Relaxed structures from a DFT study of these cases:
- a 2-atom Nb cluster on θ-TaN(0001), with a full layer of NH in the places of the next N
- a single Nb adatom on θ-TaN(0001), with a full layer of NH in the places of the next N
- a 3-atom Nb cluster on θ-TaN(0001), with a full layer of NH in the places of the next N
- a 4-atom Nb cluster on θ-TaN(0001), with a full layer of NH in the places of the next N
- a 5-atom Nb cluster on θ-TaN(0001), with a full layer of NH in the places of the next N
- a 6-atom Nb cluster on θ-TaN(0001), with a full layer of NH in the places of the next N

They can include metastable forms and reference structures, such as a clean host or a free molecule. Learned potentials proposed many of the starting structures, and made any amorphous part.

A slab (H12N48NbTa48, net moment 0.9 μB), relaxed in PBEsol with the first 36 atoms held:
109
Lattice="10.1499 0 0 -5.0749 8.79 0 0 0 29.4" pbc="T T F"
Ta 0 0 2
Ta 5.075 0 2
Ta 2.537 1.465 2
Ta 7.612 1.465 2
Ta 0 2.93 2
Ta 5.075 2.93 2
Ta -2.538 4.395 2
Ta 2.537 4.395 2
Ta 0 5.86 2
Ta 5.075 5.86 2
Ta -2.538 7.325 2
Ta 2.537 7.325 2
N 3.383 0 3.44
N 8.458 0 3.44
N 0.846 1.465 3.44
N 5.921 1.465 3.44
N -1.692 2.93 3.44
N 3.383 2.93 3.44
N 0.846 4.395 3.44
N 5.921 4.395 3.44
N -1.692 5.86 3.44
N 3.383 5.86 3.44
N -4.229 7.325 3.44
N 0.846 7.325 3.44
Ta 0 0 4.88
Ta 5.075 0 4.88
Ta 2.537 1.465 4.88
Ta 7.612 1.465 4.88
Ta 0 2.93 4.88
Ta 5.075 2.93 4.88
Ta -2.538 4.395 4.88
Ta 2.537 4.395 4.88
Ta 0 5.86 4.88
Ta 5.075 5.86 4.88
Ta -2.538 7.325 4.88
Ta 2.537 7.325 4.88
N 3.383 0 6.309
N 8.458 0.001 6.309
N 0.846 1.465 6.309
N 5.92 1.467 6.313
N -1.691 2.93 6.309
N 3.384 2.931 6.313
N 0.848 4.395 6.313
N 5.919 4.395 6.313
N -1.691 5.86 6.309
N 3.384 5.859 6.313
N 0.846 7.326 6.309
N 5.92 7.324 6.313
Ta 5.073 0.001 7.756
Ta 2.538 1.466 7.755
Ta 7.612 1.467 7.756
Ta 0.001 2.929 7.756
Ta 5.073 2.931 7.761
Ta 2.539 4.395 7.761
Ta 7.611 4.395 7.755
Ta 0.001 5.861 7.756
Ta 5.074 5.858 7.761
Ta -2.538 7.323 7.756
Ta 2.538 7.324 7.755
Ta 5.073 8.789 7.756
N 8.447 0.004 9.161
N 0.848 1.454 9.161
N 5.914 1.476 9.174
N -1.683 2.938 9.161
N 3.386 2.935 9.165
N 0.859 4.395 9.174
N 5.916 4.395 9.165
N -1.683 5.852 9.161
N 3.386 5.856 9.165
N 0.848 7.336 9.161
N 5.914 7.314 9.174
N -1.703 8.787 9.161
Ta 5.069 0.005 10.617
Ta 2.524 1.441 10.604
Ta 7.611 1.473 10.617
Ta 0.007 2.928 10.617
Ta 5.09 2.905 10.634
Ta -2.51 4.395 10.604
Ta 2.508 4.395 10.634
Ta 0.007 5.862 10.617
Ta 5.089 5.886 10.634
Ta -2.539 7.318 10.617
Ta 2.524 7.349 10.604
Ta 5.069 8.785 10.617
N 8.455 0.008 11.855
N 0.841 1.459 11.855
N 5.928 1.453 11.868
N -1.683 2.93 11.855
N 0.832 4.396 11.868
N -1.683 5.862 11.855
N -4.222 7.337 11.869
N 0.841 7.333 11.855
N -1.695 8.783 11.856
N 3.363 2.894 11.994
N 5.962 4.396 11.995
N 3.363 5.896 11.995
H 2.948 2.177 12.646
H 6.791 4.396 12.646
H 2.948 6.614 12.646
H 8.447 0.065 12.875
H 0.795 1.423 12.875
H 5.947 1.419 12.889
H -1.63 2.906 12.875
H 0.793 4.395 12.889
Nb 4.229 4.395 12.922
H -1.63 5.883 12.875
H -4.203 7.371 12.89
H 0.794 7.367 12.875
H -1.702 8.725 12.875

A slab (H12N48NbTa48), relaxed in PBEsol with the first 36 atoms held:
109
Lattice="10.1499 0 0 -5.0749 8.79 0 0 0 29.4" pbc="T T F"
Ta 0 0 2
Ta 5.075 0 2
Ta 2.537 1.465 2
Ta 7.612 1.465 2
Ta 0 2.93 2
Ta 5.075 2.93 2
Ta -2.538 4.395 2
Ta 2.537 4.395 2
Ta 0 5.86 2
Ta 5.075 5.86 2
Ta -2.538 7.325 2
Ta 2.537 7.325 2
N 3.383 0 3.44
N 8.458 0 3.44
N 0.846 1.465 3.44
N 5.921 1.465 3.44
N -1.692 2.93 3.44
N 3.383 2.93 3.44
N 0.846 4.395 3.44
N 5.921 4.395 3.44
N -1.692 5.86 3.44
N 3.383 5.86 3.44
N -4.229 7.325 3.44
N 0.846 7.325 3.44
Ta 0 0 4.88
Ta 5.075 0 4.88
Ta 2.537 1.465 4.88
Ta 7.612 1.465 4.88
Ta 0 2.93 4.88
Ta 5.075 2.93 4.88
Ta -2.538 4.395 4.88
Ta 2.537 4.395 4.88
Ta 0 5.86 4.88
Ta 5.075 5.86 4.88
Ta -2.538 7.325 4.88
Ta 2.537 7.325 4.88
N 3.383 0 6.307
N 8.457 -0.001 6.31
N 0.842 1.465 6.309
N 5.922 1.464 6.306
N -1.692 2.93 6.31
N 3.382 2.93 6.306
N 0.846 4.394 6.31
N 5.923 4.399 6.306
N -1.69 5.86 6.309
N 3.383 5.86 6.31
N -4.23 7.327 6.309
N 0.847 7.322 6.309
Ta 5.076 2.933 7.742
Ta 10.147 0 7.761
Ta 2.535 1.465 7.753
Ta 7.612 1.464 7.761
Ta -0.001 2.93 7.763
Ta -2.535 4.395 7.757
Ta 2.537 4.394 7.761
Ta 0 5.858 7.761
Ta 5.073 5.862 7.757
Ta -2.537 7.326 7.758
Ta 2.538 7.324 7.763
Ta 0.001 8.788 7.753
N 5.909 1.464 9.14
N 3.388 2.92 9.139
N 5.922 4.397 9.147
N 3.388 0.009 9.154
N 8.455 0.005 9.167
N 0.854 1.465 9.166
N 8.455 2.922 9.164
N 0.852 4.395 9.167
N -1.695 5.864 9.162
N 3.378 5.854 9.164
N -4.224 7.325 9.162
N 0.842 7.332 9.166
Ta -0.001 0.001 10.62
Ta 2.527 1.467 10.614
Ta 7.581 1.463 10.638
Ta 0.001 2.929 10.623
Ta 5.086 2.95 10.575
Ta 2.551 4.367 10.638
Ta 7.611 4.394 10.614
Ta 0 5.86 10.62
Ta 5.074 5.858 10.614
Ta -2.536 7.328 10.613
Ta 2.536 7.325 10.623
Ta 0.007 8.782 10.613
N -1.689 2.937 11.846
N 0.844 4.393 11.848
N 5.935 4.421 11.834
N -1.692 5.861 11.844
N 3.388 5.866 11.846
N -4.228 7.325 11.844
N 3.382 8.788 11.848
N 3.387 0.005 11.913
N 0.828 1.46 11.851
N 5.931 1.499 11.923
N 3.407 2.956 11.923
N 0.85 7.308 11.851
H 8.443 0.019 12.868
H 0.859 1.465 12.872
H 8.421 2.922 12.866
H 5.893 4.347 12.852
H 0.87 4.391 12.868
H -1.7 5.847 12.864
H 3.395 5.824 12.866
H 0.839 7.335 12.872
H 5.913 7.311 12.864
H -1.884 8.462 12.889
Nb 4.322 1.627 12.983
H 3.693 0.533 14.377
H 4.831 2.505 14.508

A slab (H12N48NbTa48, net moment 4.9 μB), relaxed in r2SCAN+rVV10 with the first 36 atoms held:
109
Lattice="10.1499 0 0 -5.0749 8.79 0 0 0 29.4" pbc="T T F"
Ta 0 0 2
Ta 5.075 0 2
Ta 2.537 1.465 2
Ta 7.612 1.465 2
Ta 0 2.93 2
Ta 5.075 2.93 2
Ta -2.538 4.395 2
Ta 2.537 4.395 2
Ta 0 5.86 2
Ta 5.075 5.86 2
Ta -2.538 7.325 2
Ta 2.537 7.325 2
N 3.383 0 3.44
N 8.458 0 3.44
N 0.846 1.465 3.44
N 5.921 1.465 3.44
N -1.692 2.93 3.44
N 3.383 2.93 3.44
N 0.846 4.395 3.44
N 5.921 4.395 3.44
N -1.692 5.86 3.44
N 3.383 5.86 3.44
N -4.229 7.325 3.44
N 0.846 7.325 3.44
Ta 0 0 4.88
Ta 5.075 0 4.88
Ta 2.537 1.465 4.88
Ta 7.612 1.465 4.88
Ta 0 2.93 4.88
Ta 5.075 2.93 4.88
Ta -2.538 4.395 4.88
Ta 2.537 4.395 4.88
Ta 0 5.86 4.88
Ta 5.075 5.86 4.88
Ta -2.538 7.325 4.88
Ta 2.537 7.325 4.88
N 3.383 0 6.315
N 8.458 0 6.315
N 0.846 1.465 6.315
N 5.92 1.467 6.319
N -1.692 2.93 6.315
N 3.384 2.931 6.318
N 0.847 4.395 6.319
N 5.919 4.395 6.318
N -1.692 5.86 6.315
N 3.384 5.859 6.318
N 0.846 7.325 6.315
N 5.92 7.323 6.319
Ta 5.073 0.001 7.768
Ta 2.538 1.466 7.766
Ta 7.612 1.467 7.768
Ta 0.001 2.929 7.768
Ta 5.074 2.932 7.772
Ta 2.539 4.395 7.772
Ta 7.611 4.395 7.766
Ta 0.002 5.861 7.768
Ta 5.074 5.858 7.772
Ta -2.538 7.323 7.768
Ta 2.538 7.324 7.766
Ta 5.073 8.789 7.768
N 8.448 0.002 9.177
N 0.849 1.455 9.177
N 5.914 1.477 9.19
N -1.685 2.937 9.177
N 3.386 2.936 9.184
N 0.859 4.395 9.19
N 5.914 4.395 9.184
N -1.685 5.853 9.177
N 3.386 5.854 9.184
N 0.849 7.334 9.177
N 5.914 7.313 9.19
N -1.702 8.788 9.177
Ta 5.07 0.004 10.641
Ta 2.523 1.441 10.626
Ta 7.611 1.47 10.641
Ta 0.005 2.928 10.641
Ta -2.51 4.395 10.627
Ta 0.005 5.862 10.641
Ta -2.539 7.319 10.641
Ta 2.523 7.349 10.626
Ta 5.07 8.786 10.641
Ta 5.092 2.9 10.657
Ta 2.502 4.395 10.657
Ta 5.092 5.89 10.657
N 8.455 0.006 11.881
N 0.842 1.46 11.881
N 5.928 1.451 11.896
N -1.685 2.929 11.881
N 0.83 4.395 11.896
N -1.685 5.861 11.881
N -4.221 7.339 11.896
N 0.842 7.33 11.881
N -1.695 8.784 11.881
N 3.364 2.897 12.042
N 5.958 4.395 12.042
N 3.364 5.893 12.042
H 2.965 2.204 12.704
H 6.759 4.395 12.704
H 2.964 6.586 12.704
H 8.448 0.062 12.892
H 0.797 1.424 12.892
H 5.949 1.414 12.909
H -1.633 2.908 12.892
H 0.787 4.394 12.909
H -1.632 5.882 12.892
H -4.2 7.376 12.909
H 0.797 7.365 12.892
H -1.703 8.727 12.892
Nb 4.229 4.395 12.973

A slab (H12N48NbTa48, net moment 0.9 μB), relaxed in RPBE with the first 36 atoms held:
109
Lattice="10.1499 0 0 -5.0749 8.79 0 0 0 29.4" pbc="T T F"
Ta 0 0 2
Ta 5.075 0 2
Ta 2.537 1.465 2
Ta 7.612 1.465 2
Ta 0 2.93 2
Ta 5.075 2.93 2
Ta -2.538 4.395 2
Ta 2.537 4.395 2
Ta 0 5.86 2
Ta 5.075 5.86 2
Ta -2.538 7.325 2
Ta 2.537 7.325 2
N 3.383 0 3.44
N 8.458 0 3.44
N 0.846 1.465 3.44
N 5.921 1.465 3.44
N -1.692 2.93 3.44
N 3.383 2.93 3.44
N 0.846 4.395 3.44
N 5.921 4.395 3.44
N -1.692 5.86 3.44
N 3.383 5.86 3.44
N -4.229 7.325 3.44
N 0.846 7.325 3.44
Ta 0 0 4.88
Ta 5.075 0 4.88
Ta 2.537 1.465 4.88
Ta 7.612 1.465 4.88
Ta 0 2.93 4.88
Ta 5.075 2.93 4.88
Ta -2.538 4.395 4.88
Ta 2.537 4.395 4.88
Ta 0 5.86 4.88
Ta 5.075 5.86 4.88
Ta -2.538 7.325 4.88
Ta 2.537 7.325 4.88
N 3.383 0 6.336
N 8.458 0 6.336
N 0.846 1.465 6.336
N 5.92 1.467 6.34
N -1.692 2.93 6.336
N 3.384 2.931 6.34
N 0.848 4.395 6.34
N 5.919 4.395 6.34
N -1.692 5.86 6.336
N 3.384 5.859 6.34
N 0.846 7.326 6.336
N 5.919 7.323 6.34
Ta 5.073 0.001 7.811
Ta 2.538 1.466 7.81
Ta 7.612 1.467 7.811
Ta 0.002 2.929 7.811
Ta 5.073 2.933 7.817
Ta 2.54 4.395 7.817
Ta 7.611 4.395 7.81
Ta 0.002 5.861 7.811
Ta 5.073 5.857 7.817
Ta -2.538 7.323 7.811
Ta 2.538 7.324 7.81
Ta 5.073 8.789 7.811
N 8.448 0.002 9.242
N 0.849 1.455 9.242
N -1.685 2.938 9.242
N 3.386 2.936 9.249
N 5.914 4.395 9.249
N -1.685 5.852 9.242
N 3.386 5.854 9.249
N 0.849 7.335 9.242
N -1.702 8.788 9.242
N 5.913 1.478 9.256
N 0.861 4.395 9.256
N 5.913 7.312 9.256
Ta 5.069 0.005 10.726
Ta 2.524 1.443 10.713
Ta 7.611 1.472 10.726
Ta 0.007 2.928 10.726
Ta -2.512 4.395 10.713
Ta 0.007 5.862 10.726
Ta -2.539 7.318 10.726
Ta 2.524 7.347 10.713
Ta 5.069 8.785 10.726
Ta 5.09 2.904 10.751
Ta 2.507 4.395 10.751
Ta 5.09 5.886 10.751
N 8.455 0.008 11.989
N 0.841 1.458 11.989
N 5.929 1.45 12.006
N -1.683 2.929 11.989
N 0.829 4.395 12.006
N -1.683 5.861 11.989
N -4.221 7.34 12.006
N 0.841 7.332 11.989
N -1.695 8.782 11.989
N 3.362 2.893 12.171
N 5.963 4.395 12.171
N 3.362 5.897 12.171
H 2.955 2.187 12.823
H 6.778 4.395 12.823
H 2.954 6.602 12.823
H 8.447 0.064 13.006
H 0.795 1.423 13.006
H 5.952 1.41 13.023
H -1.63 2.908 13.006
H 0.782 4.395 13.023
H -1.63 5.883 13.006
H -4.198 7.38 13.023
H 0.795 7.367 13.006
H -1.703 8.725 13.006
Nb 4.229 4.395 13.107

A slab (H12N48Nb2Ta48), relaxed in PBEsol with the first 36 atoms held:
110
Lattice="10.1499 0 0 -5.0749 8.79 0 0 0 29.4" pbc="T T F"
Ta 0 0 2
Ta 5.075 0 2
Ta 2.537 1.465 2
Ta 7.612 1.465 2
Ta 0 2.93 2
Ta 5.075 2.93 2
Ta -2.538 4.395 2
Ta 2.537 4.395 2
Ta 0 5.86 2
Ta 5.075 5.86 2
Ta -2.538 7.325 2
Ta 2.537 7.325 2
N 3.383 0 3.44
N 8.458 0 3.44
N 0.846 1.465 3.44
N 5.921 1.465 3.44
N -1.692 2.93 3.44
N 3.383 2.93 3.44
N 0.846 4.395 3.44
N 5.921 4.395 3.44
N -1.692 5.86 3.44
N 3.383 5.86 3.44
N -4.229 7.325 3.44
N 0.846 7.325 3.44
Ta 0 0 4.88
Ta 5.075 0 4.88
Ta 2.537 1.465 4.88
Ta 7.612 1.465 4.88
Ta 0 2.93 4.88
Ta 5.075 2.93 4.88
Ta -2.538 4.395 4.88
Ta 2.537 4.395 4.88
Ta 0 5.86 4.88
Ta 5.075 5.86 4.88
Ta -2.538 7.325 4.88
Ta 2.537 7.325 4.88
N 3.382 0.003 6.308
N 0.845 1.463 6.313
N 5.92 1.467 6.313
N 3.381 2.934 6.317
N 8.457 2.927 6.308
N 0.852 4.395 6.314
N 5.917 4.396 6.315
N -1.69 5.86 6.307
N 3.382 5.86 6.321
N 0.852 7.325 6.314
N 5.916 7.324 6.315
N 3.381 8.786 6.317
Ta 5.075 0 7.749
Ta 0 2.929 7.749
Ta 7.61 4.394 7.742
Ta 0.006 5.86 7.75
Ta -2.539 7.326 7.742
Ta 10.145 0 7.76
Ta 2.538 1.47 7.753
Ta 7.613 1.46 7.753
Ta 5.071 2.93 7.76
Ta 2.541 4.4 7.776
Ta 5.069 5.86 7.763
Ta 2.541 7.32 7.775
N 3.377 0.002 9.148
N 8.452 2.928 9.148
N -1.678 5.86 9.148
N 0.842 1.449 9.169
N 5.917 1.481 9.169
N 3.377 2.941 9.18
N 0.85 4.39 9.167
N 5.917 4.391 9.163
N 3.391 5.86 9.217
N 0.85 7.33 9.167
N 5.917 7.329 9.163
N 3.377 8.78 9.18
Ta 0.005 0.019 10.642
Ta 5.057 0.017 10.598
Ta 2.517 1.464 10.605
Ta 7.591 1.466 10.605
Ta -0.018 2.913 10.598
Ta 5.08 2.912 10.642
Ta -2.505 4.397 10.579
Ta -0.012 5.86 10.606
Ta 5.2 5.86 10.621
Ta -2.505 7.323 10.579
Ta 2.485 4.395 10.683
Ta 2.485 7.325 10.683
N 3.378 0.009 11.846
N 8.453 2.922 11.846
N -1.686 5.86 11.836
N 0.843 1.476 11.862
N 5.918 1.454 11.862
N 0.769 4.357 11.852
N 0.769 7.364 11.852
N 8.438 0.015 11.988
N 3.363 2.916 11.989
N 6.008 4.369 11.983
N -4.141 7.351 11.983
N 2.798 5.86 12.325
H 6.741 4.325 12.728
H -3.412 7.394 12.732
H 8.195 0.645 12.776
H 3.12 2.285 12.776
H 5.907 1.441 12.884
H 0.833 1.488 12.884
H -1.642 2.962 12.867
H 0.715 4.277 12.869
Nb 4.287 4.559 12.945
H -1.65 5.861 12.858
H 1.94 5.861 12.912
Nb 4.287 7.16 12.944
H 0.715 7.444 12.869
H -1.643 8.759 12.867

A slab (H12N48Nb2Ta48, net moment 1.9 μB), relaxed in PBEsol with the first 36 atoms held:
110
Lattice="10.1499 0 0 -5.0749 8.79 0 0 0 29.4" pbc="T T F"
Ta 0 0 2
Ta 5.075 0 2
Ta 2.537 1.465 2
Ta 7.612 1.465 2
Ta 0 2.93 2
Ta 5.075 2.93 2
Ta -2.538 4.395 2
Ta 2.537 4.395 2
Ta 0 5.86 2
Ta 5.075 5.86 2
Ta -2.538 7.325 2
Ta 2.537 7.325 2
N 3.383 0 3.44
N 8.458 0 3.44
N 0.846 1.465 3.44
N 5.921 1.465 3.44
N -1.692 2.93 3.44
N 3.383 2.93 3.44
N 0.846 4.395 3.44
N 5.921 4.395 3.44
N -1.692 5.86 3.44
N 3.383 5.86 3.44
N -4.229 7.325 3.44
N 0.846 7.325 3.44
Ta 0 0 4.88
Ta 5.075 0 4.88
Ta 2.537 1.465 4.88
Ta 7.612 1.465 4.88
Ta 0 2.93 4.88
Ta 5.075 2.93 4.88
Ta -2.538 4.395 4.88
Ta 2.537 4.395 4.88
Ta 0 5.86 4.88
Ta 5.075 5.86 4.88
Ta -2.538 7.325 4.88
Ta 2.537 7.325 4.88
N 3.382 0 6.308
N 8.457 0.002 6.311
N 0.846 1.465 6.308
N 5.921 1.466 6.311
N 3.385 2.93 6.311
N 8.457 2.93 6.311
N 0.846 4.395 6.308
N 5.921 4.394 6.311
N -1.693 5.858 6.311
N 3.382 5.861 6.308
N -4.229 7.326 6.308
N 0.846 7.324 6.308
Ta -0.001 0.003 7.756
Ta 5.074 0 7.755
Ta 2.54 1.464 7.756
Ta 7.611 1.468 7.763
Ta 0 2.93 7.755
Ta 5.078 2.93 7.763
Ta 2.54 4.396 7.756
Ta 7.611 4.393 7.762
Ta -0.001 5.857 7.756
Ta 5.074 5.861 7.755
Ta -2.54 7.323 7.756
Ta 2.535 7.327 7.756
N 8.45 0.014 9.169
N 0.852 1.471 9.156
N 5.921 1.466 9.167
N -1.693 2.93 9.167
N 3.399 2.93 9.168
N 0.852 4.389 9.156
N 5.921 4.395 9.167
N -1.7 5.847 9.168
N 3.385 5.869 9.156
N 0.838 7.322 9.156
N 5.912 7.328 9.156
N -1.691 8.782 9.156
Ta -0.004 0.008 10.614
Ta 7.623 1.446 10.637
Ta 2.546 1.464 10.614
Ta 0.022 2.931 10.602
Ta 5.052 2.931 10.636
Ta -2.526 4.415 10.635
Ta 2.547 4.396 10.614
Ta -0.004 5.852 10.614
Ta 5.064 5.879 10.602
Ta -2.543 7.317 10.614
Ta 2.532 7.332 10.614
Ta -0.012 8.771 10.602
N 0.853 1.463 11.845
N 0.854 4.398 11.844
N 3.377 5.866 11.845
N -4.231 7.333 11.845
N 0.844 7.317 11.845
N -1.699 8.784 11.844
N 3.357 2.93 11.857
N -1.679 5.883 11.857
N 3.397 8.766 11.858
N 5.889 1.41 11.958
N -1.631 2.93 11.958
N 5.893 4.442 11.961
H 5.554 0.821 12.747
H -0.946 2.925 12.742
H 5.539 5.054 12.726
H 0.882 1.448 12.866
H 3.378 2.932 12.879
H 0.881 4.411 12.865
H -1.691 5.864 12.879
H 3.348 5.883 12.866
H 0.842 7.286 12.865
H -4.231 7.367 12.866
H -1.723 8.768 12.865
H 3.389 8.781 12.88
Nb 6.767 2.927 13.05
Nb 6.762 2.943 15.373

A slab (H12N48Nb2Ta48, net moment 1.9 μB), relaxed in PBEsol with the first 36 atoms held:
110
Lattice="10.1499 0 0 -5.0749 8.79 0 0 0 29.4" pbc="T T F"
Ta 0 0 2
Ta 5.075 0 2
Ta 2.537 1.465 2
Ta 7.612 1.465 2
Ta 0 2.93 2
Ta 5.075 2.93 2
Ta -2.538 4.395 2
Ta 2.537 4.395 2
Ta 0 5.86 2
Ta 5.075 5.86 2
Ta -2.538 7.325 2
Ta 2.537 7.325 2
N 3.383 0 3.44
N 8.458 0 3.44
N 0.846 1.465 3.44
N 5.921 1.465 3.44
N -1.692 2.93 3.44
N 3.383 2.93 3.44
N 0.846 4.395 3.44
N 5.921 4.395 3.44
N -1.692 5.86 3.44
N 3.383 5.86 3.44
N -4.229 7.325 3.44
N 0.846 7.325 3.44
Ta 0 0 4.88
Ta 5.075 0 4.88
Ta 2.537 1.465 4.88
Ta 7.612 1.465 4.88
Ta 0 2.93 4.88
Ta 5.075 2.93 4.88
Ta -2.538 4.395 4.88
Ta 2.537 4.395 4.88
Ta 0 5.86 4.88
Ta 5.075 5.86 4.88
Ta -2.538 7.325 4.88
Ta 2.537 7.325 4.88
N 3.382 0 6.308
N 0.846 1.464 6.308
N 5.92 1.466 6.308
N 3.382 2.932 6.311
N 8.457 2.93 6.308
N 0.846 4.396 6.311
N 5.921 4.395 6.308
N -1.69 5.86 6.311
N 3.382 5.86 6.311
N -4.229 7.325 6.308
N 0.846 7.324 6.311
N 3.382 8.788 6.311
Ta 5.074 0 7.756
Ta 2.535 1.467 7.756
Ta 7.61 1.463 7.756
Ta -0.001 2.929 7.755
Ta 5.074 2.933 7.756
Ta -2.534 4.394 7.756
Ta 2.535 4.398 7.762
Ta 0.003 5.86 7.762
Ta 5.075 5.86 7.755
Ta -2.535 7.326 7.756
Ta 2.535 7.322 7.762
Ta 5.074 8.787 7.756
N 3.384 0.009 9.155
N 0.837 1.462 9.155
N 5.912 1.469 9.155
N 3.375 2.944 9.169
N 8.46 2.921 9.155
N 0.846 4.396 9.167
N 5.928 4.401 9.155
N -1.675 5.86 9.169
N 3.383 5.86 9.167
N -4.222 7.319 9.155
N 0.846 7.324 9.167
N 3.375 8.776 9.169
Ta 5.063 0.02 10.602
Ta 2.531 1.473 10.614
Ta 7.606 1.458 10.614
Ta -0.011 2.91 10.602
Ta 5.071 2.939 10.614
Ta -2.528 4.394 10.613
Ta 2.549 4.375 10.634
Ta -0.023 5.86 10.637
Ta 5.098 5.86 10.601
Ta -2.529 7.326 10.614
Ta 2.549 7.344 10.637
Ta 5.071 8.781 10.614
N 3.377 0.006 11.845
N 0.843 1.456 11.845
N 5.918 1.474 11.845
N 8.452 2.924 11.845
N 5.93 4.393 11.845
N -4.221 7.328 11.845
N 8.472 0.024 11.858
N 3.396 2.908 11.857
N -1.719 5.86 11.857
N 0.818 4.346 11.959
N 3.439 5.86 11.959
N 0.814 7.379 11.958
H 0.465 3.739 12.727
H 4.149 5.861 12.721
H 0.479 7.961 12.753
H 3.351 0.022 12.866
H 8.463 0.005 12.879
H 0.842 1.423 12.866
H 5.917 1.504 12.866
H 3.384 2.929 12.878
H 8.422 2.906 12.866
H 5.959 4.376 12.866
H -1.704 5.859 12.879
H -4.191 7.343 12.866
Nb 1.692 5.86 13.052
Nb 1.714 5.839 15.37

A slab (H12N48Nb2Ta48, net moment 2.4 μB), relaxed in PBEsol with the first 36 atoms held:
110
Lattice="10.1499 0 0 -5.0749 8.79 0 0 0 29.4" pbc="T T F"
Ta 0 0 2
Ta 5.075 0 2
Ta 2.537 1.465 2
Ta 7.612 1.465 2
Ta 0 2.93 2
Ta 5.075 2.93 2
Ta -2.538 4.395 2
Ta 2.537 4.395 2
Ta 0 5.86 2
Ta 5.075 5.86 2
Ta -2.538 7.325 2
Ta 2.537 7.325 2
N 3.383 0 3.44
N 8.458 0 3.44
N 0.846 1.465 3.44
N 5.921 1.465 3.44
N -1.692 2.93 3.44
N 3.383 2.93 3.44
N 0.846 4.395 3.44
N 5.921 4.395 3.44
N -1.692 5.86 3.44
N 3.383 5.86 3.44
N -4.229 7.325 3.44
N 0.846 7.325 3.44
Ta 0 0 4.88
Ta 5.075 0 4.88
Ta 2.537 1.465 4.88
Ta 7.612 1.465 4.88
Ta 0 2.93 4.88
Ta 5.075 2.93 4.88
Ta -2.538 4.395 4.88
Ta 2.537 4.395 4.88
Ta 0 5.86 4.88
Ta 5.075 5.86 4.88
Ta -2.538 7.325 4.88
Ta 2.537 7.325 4.88
N 3.383 0.001 6.314
N 0.846 1.463 6.316
N 5.92 1.465 6.311
N -1.692 2.931 6.311
N 3.382 2.928 6.314
N 0.846 4.395 6.311
N 5.919 4.396 6.313
N -1.692 5.862 6.313
N 3.382 5.86 6.314
N -4.229 7.325 6.315
N 0.848 7.325 6.314
N 3.385 8.789 6.316
Ta 5.075 0.001 7.755
Ta 2.538 1.462 7.761
Ta 7.615 1.464 7.752
Ta -0.001 2.928 7.752
Ta 5.074 2.929 7.755
Ta -2.54 4.399 7.755
Ta 2.536 4.395 7.755
Ta 0.001 5.86 7.755
Ta 5.072 5.862 7.758
Ta -2.538 7.328 7.758
Ta 2.54 7.323 7.761
Ta -5.074 8.788 7.757
N 3.385 -0.001 9.17
N 0.845 1.457 9.172
N 5.932 1.467 9.163
N -1.695 2.935 9.165
N 3.375 2.921 9.174
N 0.838 4.386 9.163
N 5.909 4.404 9.17
N -1.694 5.874 9.17
N 3.382 5.858 9.17
N -4.23 7.326 9.163
N 0.858 7.327 9.174
N 3.39 8.786 9.172
Ta -0.008 0.014 10.62
Ta 5.097 0 10.608
Ta 2.553 1.487 10.642
Ta 7.602 1.486 10.606
Ta -0.013 2.949 10.606
Ta 5.075 2.929 10.617
Ta -2.541 4.401 10.612
Ta 2.526 4.375 10.608
Ta 5.072 5.826 10.63
Ta 0 5.859 10.617
Ta -2.507 7.31 10.63
Ta 2.51 7.323 10.642
N 5.923 1.469 11.858
N -1.694 2.934 11.859
N 3.395 2.943 11.869
N 0.841 4.395 11.858
N 5.93 4.375 11.859
N -1.679 5.842 11.859
N -4.184 7.248 11.916
N 0.828 7.322 11.869
N 3.439 0.007 11.978
N 8.437 0.011 11.991
N 0.847 1.489 11.991
N 3.35 5.815 11.978
H 8.055 0.759 12.621
H 0.39 2.192 12.621
H 4.154 0.053 12.736
H 2.952 5.219 12.736
H 5.917 1.53 12.879
H 3.413 2.936 12.891
H -1.75 3.032 12.874
H 0.791 4.43 12.879
H 5.935 4.392 12.88
H -1.697 5.846 12.88
H 0.825 7.303 12.891
Nb 4.297 7.343 13
Nb -3.433 8.739 13
H -4.891 8.47 14.3
